Calculated properties

When a Sc_La center in hexagonal lanthanum sesquioxide [P-3m1, trigonal] (charge -1, spin 1/2, about Cs symmetry, nucleus: La with 7 O at 2.39 to 2.84 Å, 3.75 Å from the atom with the most spin, mean of 2 alike) is calculated with HSE06 (remark: hardly checked against measurements for such a metal; the cell is far too small for this state; the orbital term is left out, and may be large; the isotropic part lacks core polarization), the smallest-magnitude principal value of the ¹³⁹La hyperfine tensor is -5.08 MHz, the ¹³⁹La A-tensor principal component (intermediate in magnitude) is -6.32 MHz and the principal ¹³⁹La hyperfine coupling of largest magnitude is 12.5 MHz.